Simulation summary

We ran HSE06 on r2SCAN+rVV10 geometries on tetragonal P42/nmc ZrO2 (coherent with the (101) plane of the polar phase at -1% biaxial strain, in its own most stable orientation) (remark: not checked against measurements) and found that its energy of the highest filled state with respect to the polar Pca2_1 film's, with the anions as the alignment reference is -0.16 eV and its conduction-band-minimum shift from the polar Pca21 film's value, anion-aligned is 0.06 eV.